We ran DFT (PBEsol) on the (11-20) face of barium iridium platinum oxide BaIrPtO6 (P312, #149) (10.6 Å film) and found that its magnetic moment per atom is 0.10 μB per atom.